Within PBEsol, AlGaCdSTeSe2 [P1, #1] is found to have an electron effective mass of 0.17 m_e.

LaScIn2O6 [R-3] was studied in r2SCAN, where its density equals 5.586 g/cm³, its mean distance to the nearest neighbour equals 2.151 Å, its lattice constant a equals 5.529 Å, its lattice constant c equals 17.16 Å and its mean distance from the Sc site to its 6 nearest neighbours equals 2.141 Å.

Within SG4, Sr3PBr3 [Pm-3m] is found to have a formation energy of -1.81 eV/atom.

In2SSe2 [I41md, #109] was studied in PBEsol, where its static dielectric constant equals 8.5.

Fr2AsOCl4F [I4mm, #107] (uniaxial [001] strain of -2.4%, laterally clamped) was studied in PBEsol (remark: without LO-TO splitting), where its highest zone-center phonon equals 834 cm-1.

Al3Rh2Re [P4/mmm, #123] was studied in PET-OMat-S (machine-learned potential), where its highest zone-centre vibration of the computed cell equals 376.3 cm⁻¹.

Within HISS, Sn3HfSSe7 [P3m1, #156] is found to have a computed smallest direct gap of 1.901 eV.

Within PBEsol, SrCaPd2Au8 [Imm2] is found to have a longitudinal speed of sound in a polycrystal of 3.666 km/s, a transverse speed of sound in a polycrystal of 1.794 km/s and an elastic Debye temperature of 221.5 K.

PbSrC4N4S4 [C2, #5] (in the BaPbC4N4S4 lattice) was studied in PBEsol, where its lowest optical phonon at the zone centre (negative if imaginary) equals 33.74 cm⁻¹.

Within PBEsol, AlTi3C [Pm-3m, #221] (+2.25% uniaxial deformation along [110]) is found to have a density of states within about 0.2 eV of the Fermi level of 0.611 states/eV per atom, an energy relative to the unstrained cell of 5.230 meV/atom and a uniaxial stress, positive in tension of 5.197 GPa.

PtCoW2 [Pmm2, #25] was studied in BEEF-vdW, where its formation energy equals -0.02 eV/atom.

Within PBEsol, Al2NP [Pmn21, #31] (remark: without LO-TO splitting) is found to have a highest zone-center phonon of 618 cm-1.